compound & case & theory & shortest Sn-Ni contact [Å] & shortest Sn-Al contact [Å] & net atomic charge of the Sn solute from Bader analysis [e] & expansion normal to the boundary relative to the clean boundary [Å] \\
\hline
Sn substituting for Al at the Σ3 (111)[1-10] symmetric tilt grain boundary in CsCl-type NiAl & 3.52 solute atoms per nm² & r²SCAN & 2.65 & 3.02 & 0.27 & 0.18 \\